DFT results

Within PET-OMAD-S+D3(BJ) (machine-learned potential), monoclinic N in C2/c, #15 (-2% uniaxial strain along [001]) (remark: doubtful: it relaxed to a cell whose proportions differ from the given one's by over 8%) is found to have a strain energy Es of -0.039 meV/atom and a tension-positive uniaxial stress of 0.019 GPa. Hg4Se3Te in R3m (-1.2% biaxial strain in the (11-20) plane) was studied in DFT (PBEsol), where its strain energy Es equals 1.834 meV/atom and its avg. in-plane stress (+ = tension) equals -0.841 GPa.